Calculated properties

When MoCo2Ni (space group I-4m2) is calculated with r²SCAN, the volume is 12 Å³/atom.
When InB4Sb5 (space group Imm2) is calculated with PBEsol, the volume is 20 Å³/atom.
When Co4AlB (space group I422) is calculated with PBEsol, the volume is 10 Å³/atom.
We ran r²SCAN on In3Al2N4As (space group Cm) and found that its volume is 16 Å³/atom.
We ran r²SCAN on Sc6GeS5 (space group C2/m) and found that its volume is 18 Å³/atom.
When BeZn3S4 (space group Fmm2) is calculated with MACE-MPA-0 (machine-learned potential), the volume is 19 Å³/atom.
We ran MS-PBEl on CdNb2O6 (space group C2/m) and found that its volume is 14 Å³/atom.
When Li2NiCu9 (space group P-3m1) is calculated with GAM, the volume is 13 Å³/atom.
We ran r²SCAN on FrCs3H4O4 (space group P1) and found that its volume is 19 Å³/atom.
We ran PBEsol on IrAl3 (space group Cmcm) and found that its volume is 15 Å³/atom.
We ran PET-MAD-S 1.6+D3(BJ) (machine-learned potential) on PdPS (space group Pbcn) and found that its volume is 18 Å³/atom.
We ran EAM (force field) on Ti3Mo2Pt (space group P4/mmm) and found that its volume is 16 Å³/atom.